DFT results

Mg₂SiTe₄ [I4̄2m] by PET-MAD-S 1.6+D3(BJ) (machine-learned potential) => minimum optical phonon frequency ω_min at the Γ point (imaginary modes negative) 45.24 cm-1
AlWO₄ [C2/m], +3% shear strain between [100] and [010] by r²SCAN => minimum optical phonon frequency ω_min at the Γ point (imaginary modes negative) 157.3 cm-1
AlGaIn₂P₄ [P3m1], at 6 GPa by GAM => minimum optical phonon frequency ω_min at the Γ point (imaginary modes negative) 49.15 cm-1
Al₃PtZr₂ [Cmmm] by GGA-PBEsol => minimum optical phonon frequency ω_min at the Γ point (imaginary modes negative) 93.76 cm-1
platinum digermanide [Pnnm], +3.6% uniaxial strain along [001] by r²SCAN => minimum optical phonon frequency ω_min at the Γ point (imaginary modes negative) 81.08 cm-1
In4Sb3Bi [P-43m] by AM05 => minimum optical phonon frequency ω_min at the Γ point (imaginary modes negative) 31.37 cm-1
AgZn3InTe5 [P1] by r²SCAN => minimum optical phonon frequency ω_min at the Γ point (imaginary modes negative) 33.25 cm-1
GaCuNa₂F₆ [C2/m] by SevenNet-l3i5 (machine-learned potential) => minimum optical phonon frequency ω_min at the Γ point (imaginary modes negative) 15.56 cm-1
bismuth selenobromide [P2₁/m] by LDA => minimum optical phonon frequency ω_min at the Γ point (imaginary modes negative) 37.58 cm-1
Bi₂GaInO₈ [P1̄] by r²SCAN => minimum optical phonon frequency ω_min at the Γ point (imaginary modes negative) 82.04 cm-1
Ba2CuAl7 [P-4m2] by SevenNet-0 (machine-learned potential) => minimum optical phonon frequency ω_min at the Γ point (imaginary modes negative) -41.73 cm-1
ordered Mg₀.₂₅Zn₀.₇₅Se [P4̄3m] by GGA-PBEsol => minimum optical phonon frequency ω_min at the Γ point (imaginary modes negative) 65.41 cm-1, direction-averaged optical dielectric constant 6.726, zero-frequency electronic refractive index (directional average) 2.594, ne − no 0.000
VTi₄ZrN₆ [R3] by GGA-PBEsol => minimum optical phonon frequency ω_min at the Γ point (imaginary modes negative) 203.6 cm-1, basal-plane resistivity due to electron-phonon scattering at room temperature 56.99 μΩ-cm, phonon contribution to the c-axis resistivity at room temperature 18.16 μΩ-cm, total EPC strength λ 0.401, electronic mean free path at room temperature 4.965 nm
GaIn₂Sc₃N₆ [P3m1] by PET-MAD-S 1.6 (machine-learned potential) => minimum optical phonon frequency ω_min at the Γ point (imaginary modes negative) 58.37 cm-1, mean κ_lat (T = 300 K) 29.05 W/(m·K), κph(300 K) perpendicular to the c axis 36.16 W/(m·K), c-axis κ_lat at room temperature 14.84 W/(m·K), lattice thermal conductivity (κxx + κyy + κzz)/3 at room temperature with one isotope per element 29.23 W/(m·K)
GaAg₂BS₄ [I4̄] by PET-OMat-S (machine-learned potential) => minimum optical phonon frequency ω_min at the Γ point (imaginary modes negative) 34.57 cm-1, mean κ_lat (T = 300 K) 0.985 W/(m·K), κph(300 K) perpendicular to the c axis 1.036 W/(m·K), c-axis κ_lat at room temperature 0.884 W/(m·K), lattice thermal conductivity (κxx + κyy + κzz)/3 at room temperature with one isotope per element 0.992 W/(m·K)
Ir₂SmGe₂ [I4/mmm] by MACE-MPA-0 (machine-learned potential) => minimum optical phonon frequency ω_min at the Γ point (imaginary modes negative) 74.94 cm-1